Computed values

[r2SCAN] LaAu₂Sn (P6₃/mmc, hexagonal): theoretical energy gap including spin-orbit interaction = 0.00 eV
[HSE06] InTa₅S₈ (C2/m, monoclinic): theoretical energy gap including spin-orbit interaction = 0.00 eV